Crystal & Theory & Result \\
\hline
PbSe (110) on a GaSb (110) substrate & r2SCAN+rVV10 & work of separation (WoS) 0.917 J/m2; shortest interfacial contact distance 2.50 Å; interface dipole potential step ΔV -0.484 eV \\
trigonal SiO$_{2}$ (01$\bar{1}$1) covered by Sr$_{3}$GeO (010), fit 2 & r2SCAN+rVV10 with HSE06 band edges & ΔE$_{v}$ (film relative to the substrate) 6.62 eV; ΔE$_{c}$ (film relative to the substrate) -0.586 eV \\